tetragonal strontium gallium tantalate [I4/m], at 300 K / r2SCAN / 50% thermal conductivity accumulation frequency 163 cm⁻¹ / 90% thermal conductivity accumulation frequency 384 cm⁻¹
hexagonal strontium sulphate [P6₄22], at 600 K / r2SCAN / 90% thermal conductivity accumulation frequency 145 cm⁻¹